Simulation summary

a substrate-free film of 6 cation layers cut parallel to (10-10) from a wurtzite-type GaN crystal (P63mc) (bare) was studied in r2SCAN+rVV10 (remark: not checked against measurements), where its surface stress along the cell's 3.19 Å edge (positive if tensile) equals -1.95 N/m, its surface stress perpendicular to the cell's 3.19 Å edge (positive if tensile) equals -1.16 N/m and its magnitude of the shear surface stress along the cell's 3.19 Å edge equals 0.01 N/m.